{"compound": "reaction Ir(EtCp)(chd)* → Ir(cyclo[C(CHCH3)CHCHCHCH])(chd)* + H* on Ir(111)", "system": "chd: 1,3-cyclohexadiene", "method": "harmonic transition-state theory on rev-vdW-DF2", "remark": "this method missed its lab check on barriers; an adsorbate's ring lies on the surface, and has nearly left its metal", "lg(k_rev/s⁻¹) at 300 °C, site-normalised, unit coverages": -16.5}
{"compound": "carbon (C)", "space_group": "Fd-3m", "system": "(Mg_C–Sn_C) defect complex, charge -1, spin 1/2, about C1 symmetry, nucleus: C with 4 C at 1.51 to 1.55 Å, 2.26 Å from the atom with the most spin", "method": "r2SCAN on HSE06 geometries", "remark": "in a test radical the isotropic part was over 25% off the all-electron value", "A_iso(¹³C) [MHz]": 32.2, "axial component b of the carbon-13 hyperfine tensor (A∥ = a + 2b) [MHz]": 1.90}
{"compound": "Al3Ru2", "space_group": "I4/mmm", "system": "Hf_Ru", "method": "optB86b-vdW on r2SCAN geometries", "remark": "not checked against measurements", "solution energy of Hf relative to bulk Hf and bulk Ru [eV]": 1.38}
{"compound": "supported Ti_2 cluster on bare β-phase Mo2N(001)", "system": "putative global minimum, unreacted with the surface", "method": "r2SCAN+rVV10", "remark": "this method missed its lab check; rests on an intact structure that is metastable against reacting with the surface; the slab's magnetism may be an artefact", "Eb = [n E_adatom/slab − E_cluster/slab − (n − 1) E_slab]/n [eV]": 0.20, "energy cost of splitting off one atom as an isolated adatom [eV]": 0.40}
{"compound": "gaseous GaCl2(OH)", "system": "name: dichloro(hydroxo)gallium", "method": "binary-encounter-Bethe (BEB) theory on Hartree-Fock orbitals with an ωB97M-V threshold", "remark": "this method missed its lab check", "σ_max (total electron-impact ionization) [Å²]": 9.95}
{"compound": "amorphous ternary oxide containing indium and zinc in a mole ratio of 1 to 2", "system": "O atom (bonded to 1 In and 3 Zn; 3.93 Å from the defect) at an O vacancy (charge +2; the missing O was bonded to 2 In and 2 Zn; nearest metals Zn at 2.2 Å, In at 2.5 Å, In at 2.6 Å, Zn at 2.7 Å and Zn at 3.1 Å)", "method": "LAK on r2SCAN geometries", "remark": "such values missed their lab check; a learned potential made the glass", "oxygen-17 quadrupolar coupling C_Q [MHz]": 2.81}
{"compound": "zincblende gallium(III) arsenide", "system": "(O_As–S_As) defect complex, charge +1, spin 1/2, about Cs symmetry, nucleus: As with 4 Ga at 2.45 to 2.47 Å, 10.12 Å from the atom with the most spin", "method": "r2SCAN on HSE06 geometries", "remark": "this charge is never the stable one", "Voronoi spin population of the atom [electrons]": 0.004}
{"compound": "gaseous HfCl3(OPh)", "system": "name: trichloro(phenoxo)hafnium", "method": "G0W0@ωB97X-D3(BJ)//ωB97X-D3(BJ)", "remark": "not checked against measurements", "BE of occupied level 1 (levels counted from the highest, degeneracies grouped) [eV]": 9.0, "BE of occupied level 2 (levels counted from the highest, degeneracies grouped) [eV]": 9.6, "BE of occupied level 3 (levels counted from the highest, degeneracies grouped) [eV]": 11.7, "BE of occupied level 4 (levels counted from the highest, degeneracies grouped) [eV]": 11.9, "BE of occupied level 5 (levels counted from the highest, degeneracies grouped) [eV]": 12.3, "BE of occupied level 6 (levels counted from the highest, degeneracies grouped) [eV]": 12.5}
{"compound": "amorphous In-Zn oxide (In:Zn = 5:1)", "system": "In atom (bonded to 5 O at 2.09 to 2.20 Å), defect-free, quenched sample 5", "method": "DFT (r2SCAN)", "remark": "such values missed their lab check, which had only other elements; a learned potential made the glass", "¹¹⁵In quadrupole coupling C_Q (eQV_zz/h) [MHz]": 102, "asymmetry ηQ of the quadrupole coupling tensor": 0.77}
{"compound": "diamond cubic silicon", "space_group": "Fd-3m", "system": "(As_Si–As_Si) defect complex, total magnetic moment 0 μB for q = +2 and 1 μB for q = +1", "method": "HSE06 + one-dimensional multiphonon theory", "remark": "the pair isn't bound at some charges; from an extrapolated curve; other routes probably dominate; such values missed their lab check badly, and real capture can be far faster", "electron capture cross-section σn at 300 K via direct multiphonon emission, defect charge q = +2 before capture [cm²]": 3e-17, "electron capture cross-section σn at 150 K via direct multiphonon emission, defect charge q = +2 before capture [cm²]": 3.2e-18, "electron capture cross-section σn at 450 K via direct multiphonon emission, defect charge q = +2 before capture [cm²]": 1.6e-16, "electron trapping coefficient at 300 K via direct multiphonon emission, trap charge state +2 prior to capture [cm³/s]": 6.2e-10, "local Arrhenius activation energy of the electron-capture cross-section σn at about 300 K, trap charge +2 before capture [eV]": 0.10}
{"compound": "β-silicon carbide", "system": "Co_Si, 3C polytype, charge -1, spin 2, about D2d symmetry, nucleus: Co with 4 C at 1.99 Å, part of the defect and with the most spin", "method": "PBEsol on HSE06 geometries", "remark": "transition-metal guests' couplings missed their lab check; not a gapped ground state in this method; the orbital term is left out, and may be large", "one-third of the trace of the ⁵⁹Co hyperfine tensor [MHz]": -55.5, "axial part (A∥ − A_iso)/2 of the ⁵⁹Co hyperfine coupling [MHz]": 7.95}
{"compound": "polar Pca2_1 Hf0.5Zr0.5O2(001) slab between the N faces of two TiN(111) electrodes shorted together", "system": "8 cation planes thick, ordered alloy, rock-salt TiN strained to fit the film, abrupt single-domain model, polarization counted from cubic fluorite, with 1/2 O added and 1/2 H added for each outermost cation at its top interface, at the top electrode", "method": "PBEsol on r2SCAN+rVV10 geometries", "remark": "the same calculation in r2SCAN+rVV10 missed its lab check; an electrode reconstructed; includes any change in the interface's bonding", "electron barrier with polarization pointing away from the electrode minus that with it pointing toward the electrode [eV]": 0.82}
{"compound": "otherwise uncovered (10-10) surface of InN", "system": "reaction Cl* + H* → HCl(g) (recombinative desorption) at two bonded surface atoms (In-Cl and N-H), cell cross-section 1.61 nm² parallel to the surface", "method": "r2SCAN+rVV10", "ZPE(separated products) − ZPE(initial state) [eV]": -0.16}
{"compound": "amorphous In-Ga-Zn oxide (In:Ga:Zn = 2:1:2)", "system": "Zn atom (neighbours O at 2.03, 2.06, 2.19 and 2.50 Å; H at 1.57 Å; nearest metal Zn at 2.72 Å; 1.57 Å from the defect) at interstitial H (charge -1; as H on metal; nearest metals Zn at 1.6 Å, Ga at 2.9 Å, In at 3.0 Å, Zn at 3.0 Å and In at 3.5 Å)", "method": "DFT (r2SCAN)", "remark": "such values missed their lab check; a learned potential made the glass; usually not the lowest form at this charge", "⁶⁷Zn C_Q [MHz]": -34.1, "asymmetry ηQ of the quadrupole coupling tensor": 0.69}
{"compound": "wurtzite gallium(III) nitride", "space_group": "P63mc", "system": "(Fe_Ga–V_Ga) defect complex, total magnetic moment 5 μB for q = -1 and 6 μB for q = -2", "method": "DD-r2SCAN", "remark": "may be a broken-symmetry spin state; the spin is unsure", "mass-weighted lattice relaxation ΔQ between the -1 and -2 charge states [amu^½ Å]": 1.30, "maximum displacement of any atom between the q = -1 and q = -2 geometries [Å]": 0.09}
{"compound": "clean m-HfO2(-111)", "system": "C atom (bonded to 3 F and C; one of 2 alike) of intact adsorbed hexafluoroacetylacetone (enol), adsorbed at an areal density of 0.76/nm²", "method": "r2SCAN ΔSCF on r2SCAN+rVV10 geometries", "remark": "not checked against measurements; at best metastable, as a reacted form is lower", "C 1s binding energy shift referenced to gas-phase 1,1,1,5,5,5-hexafluoro-2,4-pentanedione (C bonded to 3 F and C), mean over 2 such atoms [eV]": -1.32, "initial-state part of the C 1s shift (relative to C bonded to 3 F and C in gaseous Hhfac, a mean over 2 such atoms) [eV]": -0.15, "final-state (screening) part of the C 1s shift (relative to C bonded to 3 F and C in gaseous Hhfac, a mean over 2 such atoms) [eV]": -1.17}